Simulation summary

Q: What does DFT-PBE give for CuMn4 [R-3m, rhombohedral] (remark: doubtful: it includes the strain energy of another functional's geometry)?
A: The E_form is 0.2 eV/atom.

Q: What does MACE-MPA-0 (machine-learned potential) give for GeHfNbO8Ti [P222, orthorhombic]?
A: The E_form is -2.8 eV/atom.

Q: What does DFT-PBE give for defect chalcopyrite In2Se4Zn?
A: The E_form is -0.6 eV/atom.

Task: estimate the DFT-PBEsol result for BaO6SrTi2 [Fm-3m, cubic].
Answer: E_form -3.3 eV/atom

Q: What does SCAN give for a 2D form of Ga2STe [R3m, rhombohedral] (1-layer) (remark: doubtful: it includes the strain energy of another functional's geometry)?
A: The E_form is -0.5 eV/atom.

Task: estimate the DFT-PBE result for Cu3Ni [Pm-3m, cubic].
Answer: E_form 0.0 eV/atom

Task: estimate the AM05 result for Ge2HfNbO8 [P422, tetragonal] (remark: doubtful: it includes the strain energy of another functional's geometry).
Answer: E_form -2.3 eV/atom

Q: What does TPSS give for Cd8MgSe10Zn [Pm, monoclinic]?
A: The E_form is -0.7 eV/atom.

Task: estimate the DFT-r2SCAN result for Ge2Ni2PdPtSi2 [Pm, monoclinic].
Answer: E_form -0.4 eV/atom

Task: estimate the vdW-DF-C09 result for Cd2Cl6Mg [P-31m, trigonal].
Answer: E_form -1.6 eV/atom

Task: estimate the PBE+D3(BJ) result for SiGeS2Se2 [P21/m].
Answer: E_form -0.4 eV/atom

Q: What does DFT-PBE give for AlCu2GaO4 [P-3m1, trigonal]?
A: The E_form is -1.7 eV/atom.

Task: estimate the TPSS result for TaVTe4Se4 [P2] (remark: doubtful: it includes the strain energy of another functional's geometry).
Answer: E_form -0.4 eV/atom

Task: estimate the DFT (LDA) result for a 2D form of AlInSeTe (remark: doubtful: it includes the strain energy of another functional's geometry).
Answer: E_form -0.4 eV/atom

Task: estimate the MACE-MPA-0 (machine-learned potential) result for GeHfO6Zn2 [R3, rhombohedral].
Answer: E_form -2.2 eV/atom

Task: estimate the WC result for BaCsI3 [Pnma, orthorhombic].
Answer: E_form -2.1 eV/atom

Q: What does SCAN give for NaO2Sb [C2/c, monoclinic] (remark: doubtful: it includes the strain energy of another functional's geometry)?
A: The E_form is -1.7 eV/atom.

Task: estimate the DFT-PBEsol result for N2ScY [P4/mmm, tetragonal].
Answer: E_form -1.9 eV/atom

Task: estimate the PBE+D3(BJ) result for Mo2SSe4Te3W2 [Pm, monoclinic].
Answer: E_form -0.5 eV/atom

Q: What does DFT-r2SCAN give for Fe6SnGe2Si3 [P3m1] (remark: doubtful: it includes the strain energy of another functional's geometry)?
A: The E_form is 0.0 eV/atom.

Q: What does MACE-MPA-0 (machine-learned potential) give for Mn6Sn6Y [P6/mmm, hexagonal]?
A: The E_form is -0.2 eV/atom.

Q: What does MACE-MPA-0+D3(BJ) (machine-learned potential) give for Hf2S2Se4Zr [Cm, monoclinic]?
A: The E_form is -1.5 eV/atom.

Task: estimate the MACE-MPA-0 (machine-learned potential) result for CoSiTi [P-62m, hexagonal].
Answer: E_form -0.8 eV/atom

Q: What does PBEsol+D3(BJ) give for Rb2Au2I3Cl3 [P1] (remark: doubtful: it includes the strain energy of another functional's geometry)?
A: The E_form is -1.0 eV/atom.